First-principles data

α-aluminum(III) oxide (space group R-3c), Zr replacing Al complexed with Zr replacing Al, charge 0, atom: Zr with 6 O at 2.07 to 2.17 Å and 1 Zr at 2.61 Å, part of the defect; r2SCAN (remark: the ground state's spin is unsure); Bader charge of Zr (ground state): 2.09 e